HSE predicts that intermetallic Mn2InGa (space group P4/mmm) (remark: without LO-TO splitting) has an ω_max(Γ) of 191 cm-1.
PET-MAD-S 1.6 (machine-learned potential) gives Hg4Se3Te (space group R3m) (+2.4% biaxial strain in the (11-20) plane, other dimensions held) (remark: without LO-TO splitting) an ω_max(Γ) of 161 cm-1.